| Formula | Space group | Functional | Elastic shear modulus [GPa] | Young's modulus [GPa] |
|---|---|---|---|---|
| TmMg₇ intermetallic | Cmcm | r²SCAN | 19 | 49 |
| LaPtAl₃ intermetallic | I4mm | r²SCAN | 49 | 126 |